[r²SCAN ΔSCF on r²SCAN+rVV10 geometries] bare (111)-oriented iridium surface, surface Ir atom (bonded to H and 9 Ir; 0.1 Å above the adsorbate-free surface's top heavy atom; one of 2 alike) beside the adsorbed product of the step H2 → H* + H* (H2 dissociates at a bond to H), surface coverage 0.98 nm⁻² (remark: the product may have lower forms): Ir 4f7/2 binding energy (referenced to the Fermi level, calibrated to one measured line) = 60.54 eV, ΔBE(Ir 4f7/2) vs. the substrate peak = -0.27 eV, Ir 4f7/2 initial-state shift vs. the substrate line = -0.44 eV, final-state component of the Ir 4f7/2 CLS (referenced to the substrate line) = 0.17 eV